Computed values

Ge1 Mn1 Na1 in No. 194 | r2SCAN meta-GGA | formation energy -0.07 eV per atom
Cl3 Cr1 in No. 221 | DFT (PBE) | formation energy -0.86 eV per atom [lab value: Cl3 Cr1 (phase not stated): formation enthalpy = -556.5 kJ/mol, or -1.442 eV/atom (298 K)]
TlF in P213 | optB86b-vdW | density 8.66 g/cm³ [lab value: TlF (Pbcm): density = 8.23 g/cm³ (277 K)]
cubic Na3PSe4 in No. 217 | G0W0@r2SCAN | least direct gap by G0W0 from r2SCAN 2.96 eV | excess of the least direct gap over the band gap by G0W0 from r2SCAN 0.00 eV
Mn1 O5 V2 in No. 2 | PBE+U | volume 10.9 Å³ per atom
Li1 Mn2 N1 Se1 in No. 123 | r2SCAN meta-GGA | density 5.03 g/cm³ | energy above competing phases 120 meV/atom | cohesive energy 3.86 eV/atom
Rh1 Si1 in No. 14 | DFT (PBE) | net magnetic moment 0.00 μB per atom
Ca6 Fe17 O32 in No. 8 | r2SCAN+U | theoretical band gap 0.23 eV
BaAl2ThO6 in P4/mmm | r2SCAN meta-GGA | volume 11.2 Å³ per atom
Cl6 Cr1 Rb2 Sn1 in No. 2 | r2SCAN+rVV10 | density 3.35 g/cm³ | cohesive energy 3.43 eV/atom
Li1 Mo4 S8 in No. 187 | r2SCAN meta-GGA | net magnetic moment 0.00 μB per atom
Na7Sb6S13 in R-3 | r2SCAN+rVV10 | volume 22.4 Å³ per atom